Computed values

Crystal	Symmetry	Case	Functional	Remark	Result
nitrided SiO2 on Si(001)	-	Si atom (bonded to 1 O at 1.66 Å, 1 S at 2.12 Å and 2 Si at 2.34 to 2.35 Å; bonded to the added S; 1.2 Å into the Si from the interface) at a regular Si-Si bond with added S (charge 0; 0.9 Å into the Si from the interface) in a stack	PBEsol ΔSCF on HSE06 geometries	atoms' shifts narrowly missed their lab check; one small model of the interface; the frozen core made Si's shifts 12% too large in test molecules	Si 2p core-level shift relative to the same atom in the defect-free structure 0.33 eV; Si 2p core-level shift in the initial-state approximation, with respect to the same atom in the absence of the defect 0.20 eV; final-state (screening) contribution to the Si 2p binding energy shift relative to the same atom in the defect-free structure 0.13 eV
4H-SiC(1-100) with an overlayer of SiO2	-	Si atom (bonded to 3 O at 1.59 to 1.91 Å and 1 C at 1.87 Å; 2.7 Å from the defect's centre; 0.7 Å into the amorphous SiO2 from the interface) at an O vacancy (charge +2; 0.3 Å into the amorphous SiO2 from the interface) in a stack	HSE06 ΔSCF	atoms' shifts narrowly missed their lab check; one small model of the interface; the frozen core made Si's shifts 12% too large in test molecules; includes this model's interface dipole	Si 2p core-level shift relative to the mean binding energy inside defect-free 4H-SiC 3.52 eV
HfSiO4	I41/amd	vacancy on the O sublattice adjacent to the H interstitial, charge -3, atom: Si with 1 H at 1.75 Å, 3 O at 1.76 to 1.79 Å and 1 Hf at 2.52 Å, 1.2 Å from the defect	PBEsol ΔSCF on r²SCAN geometries	such values missed their lab check; the frozen core may make Si's shifts 10 to 20% too large	ΔBE(Si 2p) vs. defect-free bulk -3.01 eV